DFT results

Formula & Case & Method & O-H distance in the transition state (breaking bond) [Å] & O-H distance in the transition state (forming bond) [Å] & Magnitude of the transition state's imaginary frequency (rigid slab) [cm-1] & Net Bader charge on the adsorbate in the transition state [e] & Zero-point correction to the forward barrier [eV] \\
\hline
elementary step acac* + CH3OH* -> Hacac* + CH3O* on the Mo(321) surface & Hacac: acetylacetone (enol), acac: acetylacetonate & rev-vdW-DF2 & 1.20 & 1.28 & 1007 & -1.80 & -0.09 \\